We ran r2SCAN meta-GGA on Cd5BeS4Se2 (space group Cm, no. 8) and found that its average Be-site bond length (4 nearest neighbors) is 2.289 Å.

When CaBeF4 (calcium tetrafluoroberyllate) (space group I41/a, no. 88) is calculated with r2SCAN meta-GGA (remark: doubtful: two programs disagree under PBEsol), the average Be-site bond length (4 nearest neighbors) is 1.565 Å.

When ZnBe2PbSe4 (space group Pm, no. 6) is calculated with HSE06 hybrid DFT, the average Be-site bond length (4 nearest neighbors) is 2.278 Å.

When Zn2Be2S3Se (space group Pm, no. 6) is calculated with r2SCAN meta-GGA, the average Be-site bond length (4 nearest neighbors) is 2.175 Å.

We ran HSE06 hybrid DFT on BeZn3S2Se2 (space group Pm) and found that its average Be-site bond length (4 nearest neighbors) is 2.222 Å.

We ran HSE06 hybrid DFT on Zn3Be2Se3TeS (space group Cm, no. 8) and found that its average Be-site bond length (4 nearest neighbors) is 2.286 Å.

When Zn5BeSSe5 (space group Pm, no. 6) is calculated with r2SCAN meta-GGA, the average Be-site bond length (4 nearest neighbors) is 2.276 Å.

We ran HSE06 hybrid DFT on Zn3BeSe2STe (space group Cm, no. 8) and found that its average Be-site bond length (4 nearest neighbors) is 2.291 Å.